Calculations on the etch step (*N)2(*NH)SiF + CH3F(g) → (*N)2SiF2 + *NH(CH3) (CH3F breaking the Si-N back bond (to *NH)) on (0001) surface of β-Si3N4 terminated by F (6.0 nm⁻²) and NH (6.0 nm⁻²) (1.50 nm² cell) with HSE06-D3(BJ)//r2SCAN+rVV10 (remark: r2SCAN+rVV10 missed its lab check on barriers; a lower path may exist) yield an activation barrier (from the adsorbed state) of 4.01 eV, a transition-state energy (relative to the separated reactants) of 3.69 eV, a reverse barrier (from an intermediate) of 2.51 eV and an overall barrier (largest rise from any state to a later one) of 4.01 eV.
Calculations on an O atom (neighbours Ga at 1.82 Å (which has 4 O), Zn at 1.92 Å (4 O), In at 2.19 Å (6 O)) in amorphous indium gallium zinc oxide with an atomic ratio of In:Ga:Zn = 1:1:4 (defect-free, quenched sample 2, 1 eV broadening, energy scale calibrated to ZnO's measured peak) with r2SCAN with a full core hole (remark: such values missed their lab check; a learned potential made the glass) yield an onset of the O K-edge absorption (where the cross-section reaches 0.25 Mb) of 531.82 eV, a centroid of the O K-edge absorption (over 528 to 548 eV) of 538.32 eV, a peak energy of the O K-edge absorption (1st of 4 peaks) of 534.5 eV, a peak energy of the O K-edge absorption (2nd of 4 peaks) of 536.3 eV, a peak energy of the O K-edge absorption (3rd of 4 peaks) of 538.7 eV and a peak energy of the O K-edge absorption (4th of 4 peaks) of 541.0 eV.